When a 2D sheet of At2 Pb1 in R-3m, #166 (3 ML) is calculated with HISS+SOC, the theoretical bandgap is 1.02 eV.